Calculated properties

Within BLYP, the strontium zirconium nitride SrZrN2 in R-3m, no. 166 (-2.4% biaxial strain in the (0001) plane) is found to have an elastic strain energy of 19.66 meV per atom and a direction-averaged in-plane stress σ_ip (positive for tension) of -8.937 GPa.
Within LDA, As1 B1 Ga1 Sb1 in P3m1, no. 156 is found to have a calculated density of 6.031 g/cm³, a mean NN distance of 2.241 Å, an a of 3.284 Å, a lattice constant c of 8.174 Å and an average B-site bond length (4 nearest neighbors) of 2.083 Å.
Within PET-MAD-S 1.6 (machine-learned potential), As1 Ga6 P2 Sb3 in P3m1, no. 156 is found to have a C44 of 33.48 GPa, a polycrystalline Poisson's ratio ν (Hill average) of 0.244, a Vickers hardness predicted by an empirical model of 5.550 GPa, a longitudinal acoustic velocity (polycrystalline average) of 4.604 km/s, a S-wave velocity of the polycrystalline material of 2.679 km/s and a Debye temperature Θ_D from the average sound velocity of 303.1 K.
LiNbO3-type magnesium metasilicate (-2.4% uniaxial strain along [1-100], other dimensions held) was studied in PBEsol (remark: doubtful), where its elastic strain energy equals 7.488 meV per atom.
Within GW (G₀W₀@PBE), ordered InSe0.5S0.5 in P3m1, no. 156 is found to have a theoretical min. direct gap of 1.155 eV.
Within revTPSS, Sn2Si5Ge in P3m1 (+1% uniaxial strain along [11-20]) is found to have a near-Fermi-level density of states (DOS, window half-width ≈ 0.2 eV) of 0.066 states/eV per atom.
loellingite iron diarsenide (on the lattice of RuAs2) was studied in PBEsol, where its G_H equals 90.23 GPa, its VRH-averaged elastic modulus E equals 200.6 GPa, its polycrystalline Poisson's ratio ν (Hill average) equals 0.112, its longitudinal acoustic velocity (polycrystalline average) equals 5.482 km/s and its S-wave velocity of the polycrystalline material equals 3.624 km/s.
MnFe2Co intermetallic in P2/m, no. 10 (-1% biaxial strain in the (001) plane) was studied in PBE, where its near-Fermi-level density of states (DOS, window half-width ≈ 0.2 eV) equals 1.258 states/eV per atom, its spin polarisation near the Fermi level equals 33.17 %, its maximum local spin moment equals 2.280 Bohr magnetons, its elastic strain energy equals 2.337 meV per atom and its direction-averaged in-plane stress σ_ip (positive for tension) equals -3.328 GPa.